DFT results

theta-Al2O3 (C2/m, no. 12), V(Al), charge -1, spin 1, on the Al site with 4 O at a mean 1.77 Å, about C2h symmetry, nucleus: Al with 4 O at 1.75 to 1.80 Å, 3.12 Å from the atom with the most spin, mean of 4 alike; DD-PBE0 on HSE06 geometries; quadrupole coupling eQVzz/h of ²⁷Al: 5.88 MHz; net spin on the atom (in its Voronoi cell): -0.001 electrons
the gas-phase reaction CH3N(CH3)CH2CHNCH3 → HN(CH3)2 + CH3NCCH2; r2SCAN+rVV10//PBE0-D3(BJ) (remark: not checked against measurements); reaction enthalpy at 298 K: 89.7 kJ/mol
an isolated pair of neutral Al and Pb atoms, lowest electronic state found, head-on collision, by centre-of-mass energy; scalar-relativistic Hartree-Fock (remark: not checked against measurements; lacks spin-orbit coupling, which matters here); distance of closest approach (at 1 eV): 2.113 Å; distance of closest approach (at 3 eV): 1.959 Å; distance of closest approach (at 10 eV): 1.676 Å; distance of closest approach (at 30 eV): 1.378 Å; distance of closest approach (at 100 eV): 1.074 Å
individual Ru adatom on Cu(100) at +3% (tensile) in-plane biaxial strain; transition-state theory on r2SCAN+rVV10 (remark: not checked against measurements; the adatom is metastable, as it's lower once it enters or rearranges the surface; the prefactor is assumed, and may be tenfold off); rate per path of exchange with a surface atom (25 °C): 28000 s⁻¹; rate per path of exchange with a surface atom (100 °C): 1.2e+06 s⁻¹; rate per path of exchange with a surface atom (250 °C): 8.8e+07 s⁻¹; rate per path of exchange with a surface atom (400 °C): 9.4e+08 s⁻¹
uncovered W(110) vs. NH2/NH-terminated amorphous Si3N4 (4.3 and 4.3 per nm² respectively), initial uptake of MoCl5 after the inhibitor bis(dimethylamino)dimethylsilane (100 Pa; a layer with a one-molecule gap in each cell wherever it stays), p_precursor = 10 Pa; transition-state theory on r2SCAN+rVV10 (no better than guessing on published processes) (remark: this method missed its lab check on sticking probabilities; first steps on ideal surfaces, not a film's selectivity; one patch of a glass that a learned potential made; the slab has a lower form; this approach missed its lab check on selectivity; uptake on Si3N4 may be too high; uptake on W(110) may be too high); log10 of the uptake rate on W(110) over that on Si3N4 (250 °C): 0.0; log10 of the uptake rate on W(110) over that on Si3N4 (400 °C): 0.1
β-Ga2O3 (C2/m, no. 12), Sb(Ga), neutral defect on the octahedrally coordinated Ga site; r2SCAN; distance from Sb to O (the 5th to 6th nearest O): 2.34 Å; stretching force constant between Sb and O (the 5th to 6th nearest O): 1.4 eV/Å²
H atom elimination upon electron attachment to isolated SnH2(PH3) yielding SnH(PH3)⁻ as fragments held weakly together; B2GP-PLYP-D3(BJ)//ωB97X-D3(BJ) (remark: not checked against measurements; a ground state's spin is unsure); thermochemical threshold energy at 0 K: 1.97 eV
Rh adatom at a close-packed Mo(110) step; transition-state theory on RPBE with r2SCAN+rVV10's prefactor (remark: the same calculation in r2SCAN+rVV10 missed its lab check on barriers); rate per path of hopping on the terrace (25 °C): 12 s⁻¹; rate per path of hopping on the terrace (100 °C): 2100 s⁻¹; rate per path of hopping on the terrace (250 °C): 750000 s⁻¹; rate per path of hopping on the terrace (400 °C): 2e+07 s⁻¹